{"compound": "1 ML H(fcc)/Ru(0001)", "system": "C atom (in a molecule with no bond to the surface; bonded to 3 H and Si; one of 3 alike) of intact adsorbed SiMe3(NEt2), coverage = 0.99/nm2", "method": "r2SCAN ΔSCF on r2SCAN+rVV10 geometries", "remark": "not checked against measurements; at best metastable, as a reacted form is lower; the hole is probably overscreened in this small cell; a charge-transfer final state, so the main line may lie higher", "core-level C 1s binding-energy shift (relative to C bonded to 3 H and Si in gaseous SiMe3(NEt2), after adding the adsorbate-free surface's work function) [eV]": -0.12, "final-state (screening) part of the C 1s shift (relative to C bonded to 3 H and Si in gaseous SiMe3(NEt2), after adding the adsorbate-free surface's work function) [eV]": -0.56}
{"compound": "α-cristobalite SiO2(101) with 2.4 OSiMe3 and 2.4 OH per nm²", "system": "C atom (in a molecule with no bond to the surface; bonded to N and 2 C; C-N 1.37 Å, C-C 1.40 to 1.41 Å) of intact adsorbed benzotriazole, coverage 0.61 per nm²", "method": "PBEsol ΔSCF on r2SCAN+rVV10 geometries", "remark": "not checked against measurements; one of several forms of this termination", "core-level C 1s binding-energy shift (relative to C bonded to N and 2 C in gaseous benzotriazole, 1.38, 1.40 and 1.41 Å from its heavy neighbours) [eV]": -0.70}
{"compound": "bare diamond(100), with symmetric dimers (2×1)", "system": "C atom (in C4H12NSi; bonded to 3 H and Si; one of 2 alike) of reacted SiMe3(NMe2) (split into C4H12NSi (on C) and CH3 (on C)), coverage 0.99 per nm²", "method": "r2SCAN ΔSCF on r2SCAN+rVV10 geometries", "remark": "not checked against measurements; other products may be lower", "C 1s CLS (reference: C bonded to 3 H and 1 Si in gaseous TMSDMA) [eV]": 0.13, "C 1s core-level shift in the initial-state approximation, referenced to C bonded to 3 H and Si in gaseous Me3SiNMe2 [eV]": 1.47, "relaxation contribution to the C 1s XPS chemical shift (referenced to C with 3 H and one Si as bonded neighbors in TMSDMA vapor) [eV]": -1.34}
{"compound": "HfO₂(001) (monoclinic, clean surface)", "system": "C atom (in C6H15O3Si; bonded to 2 H, O and C; C-O 1.45 Å, C-C 1.51 Å; one of 2 alike) of reacted Si(OEt)4 (split into C6H15O3Si (on Hf and O) and C2H5O (on Hf)), coverage = 0.95/nm2", "method": "r2SCAN ΔSCF on r2SCAN+rVV10 geometries", "remark": "not checked against measurements; the surface is metastable, as it has a lower form; other products may be lower", "C 1s core-level shift (CLS) vs. gas-phase TEOS C bonded to 2 H, O and C [eV]": 0.69, "initial-state part of the C 1s shift (relative to C bonded to 2 H, O and C in gaseous Si(OEt)4) [eV]": 1.71, "final-state (screening) part of the C 1s shift (relative to C bonded to 2 H, O and C in gaseous Si(OEt)4) [eV]": -1.02}
{"compound": "bare GaAs(110)", "system": "C atom (bonded to 3 F and C; C-F 1.34 to 1.35 Å, C-C 1.53 Å) of intact adsorbed hexafluoroacetylacetone (enol), coverage 0.74 per nm²", "method": "r2SCAN ΔSCF on r2SCAN+rVV10 geometries", "remark": "not checked against measurements", "C 1s XPS chemical shift vs. gas-phase Hhfac (reference C bound to 3 F and C, heavy-neighbor distances 1.32, 1.34, 1.35 and 1.54 Å) [eV]": -2.18, "initial-state part of the C 1s shift (relative to C bonded to 3 F and C in gaseous Hhfac, 1.32, 1.34, 1.35 and 1.54 Å from its heavy neighbours) [eV]": -0.92, "final-state (screening) part of the C 1s shift (relative to C bonded to 3 F and C in gaseous Hhfac, 1.32, 1.34, 1.35 and 1.54 Å from its heavy neighbours) [eV]": -1.26}
{"compound": "bare (010) surface of NiSi (space group Pnma, b < a and b < c)", "system": "C atom (bonded to 2 H and 2 C) of intact adsorbed CpH, coverage = 0.89/nm2", "method": "RPBE ΔSCF on r2SCAN+rVV10 geometries", "remark": "not checked against measurements; the thin slab distorts; the surface is metastable, as it has a lower form", "core-level C 1s binding-energy shift (relative to C bonded to 2 H and 2 C in gaseous CpH, after adding the adsorbate-free surface's work function) [eV]": -1.87}
{"compound": "clean (100) surface of TiN", "system": "C atom (bonded to 2 H, O and C; one of 4 alike) of intact adsorbed Si(OEt)4, coverage = 0.86/nm2", "method": "RPBE ΔSCF on r2SCAN+rVV10 geometries", "remark": "not checked against measurements; the hole is probably overscreened in this small cell", "core-level C 1s binding-energy shift (relative to C bonded to 2 H, O and C in gaseous Si(OEt)4, after adding the adsorbate-free surface's work function) [eV]": -1.85}
{"compound": "clean (110) surface of RuAl", "system": "C atom (bonded to 2 H and 2 C; one of 2 alike) of intact adsorbed (benzene)(1,3-cyclohexadiene)ruthenium, coverage = 1.00/nm2", "method": "RPBE ΔSCF on r2SCAN+rVV10 geometries", "remark": "not checked against measurements; partly dissociated, with a bond stretched by over 18%; at best metastable, as a reacted form is lower", "core-level C 1s binding-energy shift (relative to C bonded to 2 H and 2 C in gaseous Ru(C6H6)(chd), after adding the adsorbate-free surface's work function) [eV]": -0.70}
{"compound": "bare Mo(110)", "system": "C atom (bonded to H and 2 C, and to 3 Mo of the surface) of intact adsorbed HfCp2Me2, coverage 0.89 per nm²", "method": "r2SCAN ΔSCF on r2SCAN+rVV10 geometries", "remark": "not checked against measurements; partly dissociated, with a bond stretched by over 18%; at best metastable, as a reacted form is lower", "core-level C 1s binding-energy shift (relative to C bonded to H, 2 C and Hf in gaseous HfCp2Me2, after adding the adsorbate-free surface's work function) [eV]": -0.65}
{"compound": "bare Co(0001)", "system": "C atom (bonded to 2 H and 2 C; one of 2 alike) of intact adsorbed (benzene)(1,3-cyclohexadiene)ruthenium, coverage 1.19 per nm²", "method": "r2SCAN ΔSCF on r2SCAN+rVV10 geometries", "remark": "not checked against measurements; partly dissociated, with a bond stretched by over 18%; the hole is probably overscreened in this small cell; a charge-transfer final state, so the main line may lie higher", "core-level C 1s binding-energy shift (relative to C bonded to 2 H and 2 C in gaseous Ru(C6H6)(chd), after adding the adsorbate-free surface's work function) [eV]": 0.07, "final-state (screening) part of the C 1s shift (relative to C bonded to 2 H and 2 C in gaseous Ru(C6H6)(chd), after adding the adsorbate-free surface's work function) [eV]": -1.74}
{"compound": "clean α-Al₂O₃(0001)", "system": "C atom (bonded to 3 H and N) of intact adsorbed HNEtMe, coverage = 0.73/nm2", "method": "HSE06 ΔSCF on r2SCAN+rVV10 geometries", "remark": "not checked against measurements", "core-level C 1s binding-energy shift (relative to C bonded to 3 H and N in gaseous HNEtMe) [eV]": 0.22}
{"compound": "(0001)-oriented wurtzite-phase ZnO, surface-hydroxylated to 5.6 bridging OH groups/nm²", "system": "C atom (bonded to O and Mo, and to O of the surface) of intact adsorbed Mo(CO)6, coverage = 0.92/nm2", "method": "r2SCAN ΔSCF on r2SCAN+rVV10 geometries", "remark": "not checked against measurements; the slab has an unscreened polarization field; a bond of the surface opens; less sure, as electrons probably drifted into a level that the hole pulls down", "C 1s XPS chemical shift vs. C bonded to O and Mo in gaseous molybdenum hexacarbonyl [eV]": -3.69, "final-state (screening) part of the C 1s shift (relative to C bonded to O and Mo in gaseous hexacarbonylmolybdenum) [eV]": -1.48}
{"compound": "clean (10-10) surface of GaN", "system": "C atom (bonded to 3 H and N; one of 2 alike) of intact adsorbed HNMe2, coverage = 1.01/nm2", "method": "HSE06 ΔSCF on r2SCAN+rVV10 geometries", "remark": "not checked against measurements", "ΔE_B(C 1s) vs. C bonded to 3 H and N in gas-phase HNMe2 [eV]": 0.10}
{"compound": "TiO₂(001) (anatase, hydroxylated, terminal OH at 4.7 nm⁻²)", "system": "C atom (bonded to 3 H and C; 2.1 Å above the adsorbate-free surface's top heavy atom) of intact adsorbed iPrOH, coverage = 0.78/nm2", "method": "PBEsol ΔSCF on r2SCAN+rVV10 geometries", "remark": "not checked against measurements; the real surface's full reconstruction is left out", "core-level C 1s binding-energy shift (relative to C bonded to 3 H and C in gaseous iPrOH, 1.52 Å from its heavy neighbour) [eV]": -0.14}
{"compound": "bare (10-10) β-Si₃N₄", "system": "C atom (in CH3; bonded to 3 H, and to Si of the surface; one of 2 alike) of reacted AlMe3 (split into CH3Al (on N) and 2 × CH3 (on Si)), coverage = 0.76/nm2", "method": "PBEsol ΔSCF on r2SCAN+rVV10 geometries", "remark": "not checked against measurements; other products may be lower", "C 1s core-electron binding energy shift (ΔCEBE) relative to C attached to 3 H and Al in an isolated Al(CH3)3 molecule [eV]": 0.63}
{"compound": "ZrO₂(-111) (monoclinic, clean surface)", "system": "C atom (bonded to H, C and 2 Co) of intact adsorbed dicobalt hexacarbonyl tert-butylacetylene, coverage = 0.75/nm2", "method": "r2SCAN ΔSCF on r2SCAN+rVV10 geometries", "remark": "not checked against measurements; at best metastable, as a reacted form is lower; less sure, as electrons probably drifted into a level that the hole pulls down", "core-level C 1s binding-energy shift (relative to C bonded to H, C and 2 Co in gaseous CCTBA) [eV]": -1.49, "final-state (screening) part of the C 1s shift (relative to C bonded to H, C and 2 Co in gaseous CCTBA) [eV]": -0.97}